Within r²SCAN, interstitial Ga in amorphous HfO2 (charge +3, mean over cells) (remark: a learned potential made the glass; a saddle is unconfirmed) is found to have a QTAIM charge of Ga at the transition state of migration of 1.90 e, a N↑ − N↓ at the saddle point of migration of 0.0 μ_B, a shortest interatomic distance to Ga at the migration transition state of 1.77 Å and an E_strain of the glass (transition state of migration) of 7.41 eV.
A Sn–N defect pair (Sn_{Ga}–N_{As}) in zincblende gallium monoarsenide [No. 216] (charge -1) was studied in r²SCAN, where its avg. Bader charge (3 Ga sites, 2.5 Å from defect center) equals 0.92 e, its avg. Bader charge (3 As sites, 3.6 Å from defect center) equals -0.71 e, its avg. Bader charge (5 As sites, 3.9 Å from defect center) equals -0.68 e, its avg. Bader charge (3 As sites, 4.6 Å from defect center) equals -0.67 e and its avg. Bader charge (2 Ga sites, 5.6 Å from defect center) equals 0.66 e.
A Ga–B defect pair (Ga_{Mg}–B_{Mg}) in cubic magnesium monoxide [No. 225] (charge 0, atom: Ga with 4 O at 1.87 to 2.42 Å and 1 B at 1.91 Å, part of the defect) was studied in r²SCAN, where its QTAIM atomic charge of Ga in the ground state equals 1.21 e.
Within r²SCAN, Ga_{i} diffusion in hexagonal Ti2AlN [No. 194] is found to have a Bader charge of Ga in the lowest-energy configuration of -2.54 e, a Ga magnetic moment in the lowest-energy configuration of 0 μ_B, a relaxation volume in the lowest-energy state of 10.9 Å^3, a shortest Ga-Al distance in the lowest-energy state of 2.28 Å and a shortest Ga-Ti distance in the lowest-energy state of 2.76 Å.